DFT results

When Br bound to the Rh vacancy in RhSi (rhodium silicide) in Pnma, No. 62 (6 Si and 1 Rh around the bromine atom) is calculated with RPBE on rescaled r²SCAN geometries (remark: not checked against measurements; the lowest interstitial has a host atom off its site, which may take a high barrier to reach; the small cell strains the interstitial, raising its energy), the binding energy E$_{b}$ between the vacancy and the Br interstitial (zero-point vibrations omitted, positive if binding is favourable) is 3.38 eV and the trapping energy of interstitial bromine at the vacancy (positive if trapping is favourable, including r2SCAN zero-point energy) is 3.38 eV. We ran r2SCAN on Br bound to the Hf vacancy in HfN (hafnium nitride) in Fm$\bar{3}$m, No. 225 (6 N and 4 Hf around the bromine atom) (remark: not checked against measurements; the small cell strains the interstitial, raising its energy) and found that its binding energy E$_{b}$ between the vacancy and the Br interstitial (zero-point vibrations omitted, positive if binding is favourable) is 5.04 eV and its interstitial Br–vacancy binding energy including zero-point energy (positive = attractive) is 5.05 eV. When Br bound to the Ru vacancy in RuAl (ruthenium aluminide) in Pm$\bar{3}$m, No. 221 (8 Al and 6 Ru around the bromine atom) is calculated with RPBE on rescaled r²SCAN geometries (remark: not checked against measurements; the small cell strains the interstitial, raising its energy), the binding energy E$_{b}$ between the vacancy and the Br interstitial (zero-point vibrations omitted, positive if binding is favourable) is 4.94 eV and the trapping energy of interstitial bromine at the vacancy (positive if trapping is favourable, including r2SCAN zero-point energy) is 4.98 eV.